| Compound | Space group | Theory | avg. screening shift (Sn 3d5/2) [eV] |
|---|---|---|---|
| Sn₄P₃ | R3̄m | DFT-r2SCAN | 0.24 |